orthorhombic Hf₃In₆Rh₄Sc₃ (space group Amm2, #38) by vdW-DF-C09 (remark: doubtful: it includes the strain energy of another functional's geometry) => mixing energy relative to Hf₃Rh₂In₃ and Sc₃Rh₂In₃ in the P6̄2m structure -3.373 meV per atom